Simulation summary

## cadmium(II) telluride (CdTe) in R3m, temperature: 300
r²SCAN results
maximum directional lattice thermal conductivity at 300 K from the Boltzmann transport equation with r2SCAN: 4.49 W/m·K
mean κ_lat at 300 K with no phonon–isotope scattering (r2SCAN phonon BTE): 4.32 W/m·K
relative weight of four-phonon processes in the scattering of heat-conducting phonons at 300 K (r2SCAN Boltzmann transport): 29.8 %
MFP below which phonons contribute 50% of κ_lat at 300 K (r²SCAN, BTE): 133.6 nm
r2SCAN-BTE κ_l ∥ a at 300 K: 4.17 W/m·K
b-axis lattice thermal conductivity at 300 K from the Boltzmann transport equation with r2SCAN: 4.17 W/m·K
experiment: CdTe (F-43m): thermal conductivity = 6.28 W/(m K) (lattice part)

## defect chalcopyrite cadmium selenogallate in I4̄
AMSET without the carriers' screening of phonons (r2SCAN's bands fitted to HSE06's, with spin-orbit coupling) results
μ_p at 600 K from AMSET: 10 cm²/(V s)
(S²σ)_max for hole doping (AMSET, T = 600 K): 9.5 μW/(cm K²)
Seebeck coefficient calculated with AMSET at 600 K and a hole concentration of 10¹⁹ cm⁻³: 429 μV/K
figure of merit zT at 600 K and optimal hole doping, using an assumed value of κ_l: 0.41
hole drift mobility along the second-best axis at T = 600 K from AMSET: 10 cm²/(V s)
inverse hole lifetime due to polar phonons in the impurity-free crystal at 600 K: 162.4 per ps